Simulation summary

When Zr migration by the vacancy mechanism in TaB2 in P6/mmm (on Ta's site, paired with a vacancy of Ta) is calculated with r2SCAN (remark: not checked against measurements; the ideal crystal is unstable in this method), the binding energy of the solute–vacancy pair (positive values mean binding) is 0.00 eV.